First-principles data

Q: What does PBEsol+DMFT give for Cr7Ge (P4/mmm) (dopant pair: middle)?
A: The largest lasting moment of a d shell in the paramagnet is 0.342 μB and the largest instantaneous moment of a d shell is 1.995 μB.